Cu2LuLaO2Se2 (P4mm), P on the Se site (site 2 of 2), substituted fraction x = 1/8 by SOGGA11 (remark: doubtful: it includes the strain energy of another functional's geometry) → substitution energy 1.2 eV
SnGe13C2 (Cm), Al on the Ge site (site 1 of 13), substituted fraction x = 1/39 by PET-OMat-S (machine-learned potential) → substitution energy 0.2 eV
Mo5Si3 (C2/c), Hf on the Mo site (15-fold site), substituted fraction x = 1/20 by r2SCAN+D3(BJ) → substitution energy -0.7 eV
InCoSc3 (P63/mmc), Rh on the Co site, substituted fraction x = 1/6 by r2SCAN+rVV10 → substitution energy -1.1 eV
SnSc3N2 (P63/mmc), P on the N site, substituted fraction x = 1/12 by LDA (remark: doubtful: it includes the strain energy of another functional's geometry) → substitution energy 3.0 eV
Zn3MgBa2Si4 (P-4m2), Sr on the Ba site, substituted fraction x = 1/8 by r²SCAN → substitution energy 0.0 eV
AlTi3C (C2/m), Au on the Ti site, substituted fraction x = 1/21 by HSE06 → substitution energy 2.3 eV
Nb5Se4 (I4/m), Ni substituting for Nb (7-fold site), 1 in 15 by GGA-PBEsol → substitution energy 1.0 eV
Sc2Rh5ZnB2 (P4/mbm), Ga substituting for B, 1 in 8 by r²SCAN → substitution energy 1.1 eV
InMg2PN4 (Pmn21), Ge on the In site, substituted fraction x = 1/8 by HSE06 → substitution energy 1.3 eV
Zr2S3Se, P on the S site (site 1 of 3) in a sheet, substituted fraction x = 1/18 by r2SCAN+D3(BJ)-ATM (remark: doubtful: it includes the strain energy of another functional's geometry) → substitution energy 3.0 eV
YBaB12 (P4/mmm), O on the B site (site 1 of 3), substituted fraction x = 1/24 by GGA-PBEsol → substitution energy -0.2 eV
Pd2Ta (Immm), Sn on the Ta site, substituted fraction x = 1/9 by optB88-vdW (remark: doubtful: it includes the strain energy of another functional's geometry) → substitution energy 1.2 eV
SnAg7 (Fm-3m), Pb on the Sn site, substituted fraction x = 1/4 by mBEEF (remark: doubtful: it includes the strain energy of another functional's geometry) → substitution energy 0.5 eV
Hf5ScC6 (C2/m), Zr on the Hf site (site 1 of 3), substituted fraction x = 1/20 by r²SCAN → substitution energy 0.2 eV
Sn3Rh4As (Pm), Pt on the Rh site (next to 1 As, 2 Rh and 5 Sn), substituted fraction x = 1/16 by r²SCAN → substitution energy -0.2 eV
Fe2TiO5 (C2/c), Zr substituting for Ti, 1 in 4 by r²SCAN → substitution energy -0.7 eV
PdIrTi6 (Pm-3), Co on the Ir site, substituted fraction x = 1/4 by PET-OMat-S (machine-learned potential) → substitution energy 1.8 eV
ScAl5N6 (P3m1), Ge substituting for Al (site 1 of 5), 1 in 20 by GGA-PBEsol → substitution energy 3.7 eV
Zr5GeSb3 (P63/mcm), Ga substituting for Ge, 1 in 4 by PET-OMat-S (machine-learned potential) → substitution energy 0.1 eV
GaSc3O (P63/mmc), In on the Ga site, substituted fraction x = 1/6 by r2SCAN+SOC → substitution energy 0.1 eV
In4NAs3 (Amm2), Ge on the As site (site 1 of 2), substituted fraction x = 1/12 by WC (remark: doubtful: it includes the strain energy of another functional's geometry) → substitution energy 1.0 eV
Ga2S3 (I41md), Co on the Ga site, substituted fraction x = 1/16 by GGA-PBEsol → substitution energy 2.2 eV
PtRh2 (P-3m1), Al on the Pt site, substituted fraction x = 1/9 by r²SCAN → substitution energy -2.5 eV
luzonite Cu3AsS4, Co on the Cu site (site 1 of 2), substituted fraction x = 1/15 by MACE-MPA-0 (machine-learned potential) → substitution energy 0.3 eV
Zn2CdBeS4 (Cm), Se on the S site (site 1 of 8), substituted fraction x = 1/16 by r²SCAN → substitution energy 0.4 eV
Al3Ga2Ba3 (P63/mmc), La on the Ba site (14-fold site), substituted fraction x = 1/12 by MS0 (remark: doubtful: it includes the strain energy of another functional's geometry) → substitution energy -0.6 eV
Mo2W4VTa (P-4m2), Nb on the Ta site, substituted fraction x = 1/4 by r2SCAN+SOC → substitution energy 0.2 eV
normal spinel Al2NiO4, Sn on the Al site, substituted fraction x = 1/16 by GGA-PBEsol → substitution energy 4.4 eV
NbTa2CrC4 (R3m), W on the Nb site, substituted fraction x = 1/4 by MACE-MPA-0 (machine-learned potential) → substitution energy 1.2 eV
L12 Ir3Ti (Pm-3m), Lu on the Ti site, substituted fraction x = 1/8 by HSE06 (remark: doubtful: it includes the strain energy of another functional's geometry) → substitution energy 1.4 eV
3R-GaSe, Hf on the Ga site (site 2 of 2), substituted fraction x = 1/14 by LDA (remark: doubtful: it includes the strain energy of another functional's geometry) → substitution energy 1.1 eV